When Mo3Te (space group Fm-3m) is calculated with PW91 (remark: doubtful), the avg. Fermi velocity v_F is 2.548 10⁵ m/s. We ran r²SCAN+D3(BJ) on CdSe (cadmium selenide) (space group Fm3̄m) (rock-salt (B1) input geometry) and found that its calculated band gap E_g is 0.00 eV. As measured, CdSe (phase not stated) has a band gap of 1.74 eV (direct, approximate). We ran DFT-PBEsol on Fe2P (space group P-62m) (spins ferromagnetic) and found that its magnetic moment per atom is 0.92 μB/atom. As measured, Fe2P (hexagonal, P-62m) has a saturation moment per atom of 0.98 μB. We ran LAK on MoN₃W₂ (space group P6̄m2) (uniaxially strained by -3% along [11̄00], zero transverse strain) and found that its calculated band gap E_g is 0.00 eV. We ran revPBE+D3(BJ) on AlCu₂GaO₄ (space group P3̄m1) (under uniaxial strain of -1% in the [0001] direction) and found that its effective mass of electrons is 0.56 m_0. When a sheet of Sb₂SeTe₂ (ε_biax = +4% in plane) is calculated with r²SCAN+D4, the conduction band minimum below the vacuum level is 4.47 eV. When HfN₃RuZr (space group P2₁/m) is calculated with revPBE, the electronic density of states near the Fermi level (within about 0.4 eV) is 0.335 states/eV per atom. When matlockite-type BaClF is calculated with DFT-PBEsol, the calculated band gap E_g is 5.24 eV.